Within r²SCAN ΔSCF on r²SCAN+rVV10 geometries, a surface Zn atom (bonded to 4 O; 1.3 Å below the adsorbate-free surface's top heavy atom; one of 4 alike) beside reacted GaEt3 (split into C4H10Ga (on O) and C2H5 (on Zn)) on hydroxylated wurtzite ZnO(0001), with 5.6 bridging OH per nm² (coverage 0.92 per nm²) (remark: its lab check passed, but had no case like this; the slab has an unscreened polarization field; other products may be lower) is found to have a final-state (screening) part of the Zn 2p3/2 shift (relative to the substrate's own line) of 0.18 eV.